Computed values

An O atom (bonded to 4 In; 2.80 Å from the defect) at interstitial H (charge -1; as a hydroxyl; nearest metals Ga at 2.4 Å, In at 2.6 Å, In at 2.7 Å, In at 2.8 Å and In at 3.2 Å) in amorphous In-Ga-Zn-O (In:Ga:Zn = 4:1:1) was studied in LAK on r2SCAN geometries (remark: such values missed their lab check; a learned potential made the glass; metals trap two of the electrons, and in HSE06 such forms are almost never as stable as charge +1; includes a lasting rearrangement of the glass), where its ¹⁷O NMR quadrupolar coupling parameter C_Q equals -2.58 MHz.